Simulation summary

Ge5O(AsO4)6 [#148] by G0W0 with spin-orbit coupling -> computed energy gap 6.11 eV
CsNb3O8 [#11] by DFT-HSE06 -> computed energy gap 3.96 eV
Cu8PdO9 [#15] by DFT-HSE06 -> computed energy gap 2.79 eV
Zr2BC [#166] by DFT-r2SCAN -> computed energy gap 0.00 eV
Hg2Mo3I7Br [#2] by r²SCAN+rVV10 -> computed energy gap 1.76 eV
luzonite-type Ga3AlAs4 by r²SCAN+rVV10 -> computed energy gap 1.35 eV; vs experiment: Ga0.75Al0.25As (alloy, F-43m): band gap 1.81 eV (film, 300 K, direct, reflectivity)
rock-salt barium selenide by DFT-HSE06 -> computed energy gap 2.83 eV; vs experiment: band gap 3.42 eV (NaCl type, single crystal, 2 K, indirect, X conduction band to Gamma valence band)
CsNa3LiCa2Lu9O18 [#8] by DFT-HSE06 -> computed energy gap 5.72 eV
Al26O38(O2) [#12] by DFT-HSE06 -> computed energy gap 4.87 eV
BaPd2GeSi [#9] by DFT-r2SCAN -> computed energy gap 0.00 eV
Li4MgGe2TeSe6 [#9] by DFT-r2SCAN -> computed energy gap 2.20 eV
RbHTe2O6F2 [#1] by DFT-HSE06 -> computed energy gap 4.40 eV
Ge2Sb2Se5 [#164] by DFT-HSE06 -> computed energy gap 0.51 eV
Mg2AgIn [P4/mmm] by DFT-r2SCAN -> computed energy gap 0.00 eV
Ag7BeCdIn23As16Se16 [#111] by HSEsol -> computed energy gap 0.52 eV
Ba2Bi3SbO12 [#162] by DFT-HSE06 -> computed energy gap 2.99 eV